Simulation summary

| formula | symmetry | system | method | result |
|---|---|---|---|---|
| ordered In0.2Al0.8Sb | Cm, monoclinic | lattice fixed to that of InGa4Sb5 | DFT-PBEsol | mean nearest-neighbour distance 2.660 Å; average nearest-neighbor distance at the 4-coordinate Al site 2.654 Å |
| Sn6SSe3Te2 | C2/m | on the lattice of Ge6SSe3Te2 | DFT-r2SCAN | mean nearest-neighbour distance 2.806 Å; average nearest-neighbor distance at the 6-coordinate Sn site 2.863 Å |